Calculated properties

| formula | space group | theory | remark | formation energy [eV per atom] |
|---|---|---|---|---|
| Ca2La2IrRu3Sn4 | Fmm2 | PET-MAD-S 1.6 (machine-learned potential) | - | -0.57 |
| TaPd₂P₂ | P3̄m1 | r2SCAN meta-GGA | - | -0.50 |
| ScCu4Al | F-43m | PET-OMat-S (machine-learned potential) | - | -0.28 |
| Y3Zn2In | P4/mmm | r2SCAN+SOC | - | -0.49 |
| Cu₂Pt₃ | P3̄m1 | optB88-vdW | doubtful: it includes the strain energy of another functional's geometry | 0.17 |
| ScTiIrGa | P4mm | HSE06 hybrid DFT | - | -0.80 |
| YZrCu₂Ga₂ | P6̄m2 | r2SCAN+SOC | - | -0.55 |
| NaLi₂N | I4̄m2 | DFT (PBEsol) | - | -0.20 |
| LiRhS₂ | R3̄m | DFT (PBEsol) | - | -0.82 |
| LaCuGa | Imm2 | DFT (PBEsol) | - | -0.47 |
| SrSn2SbAs | C2/m | DFT (PBEsol) | - | -0.49 |
| MgHgTe2 | Pmn21 | r2SCAN meta-GGA | - | -0.62 |